DFT results

DFT-r2SCAN gives Y4As3 in #166 a K0 of 64 GPa. DFT-r2SCAN predicts that the (211) surface of CsCl-type LuCd in Pm-3m has a surface formation energy of 1.25 J/m2. r2SCAN+rVV10 gives NiCrTe4 in P2/m a ΔEf of -0.29 eV/atom. DFT-HSE06 gives RhSn6Ir3S6 in #148 a theoretical band gap Eg of 1.12 eV.